Task: estimate the HSE06 ΔSCF on r²SCAN+rVV10 geometries result for a Si atom (in a molecule with no bond to the surface; bonded to 2 H and 2 N) of intact adsorbed SiH2(NHtBu)2 on α-cristobalite SiO2(101) with 4.9 single silanols per nm² (coverage 0.61 per nm²) (remark: not checked against measurements).
Answer: core-level Si 2p3/2 binding-energy shift (relative to Si bonded to 2 H and 2 N in gaseous SiH2(NHtBu)2) 0.59 eV